First-principles data

According to PBEsol on HSE06 geometries, the point defect v_Si in 4H-carborundum (4H structure, spin-1 center with net charge -2, k site of the Si sublattice, roughly Cs symmetry) (remark: not fully relaxed) has a total spin population on the C atoms of 1.85 electrons and a total spin population on the Si atoms of 0.15 electrons.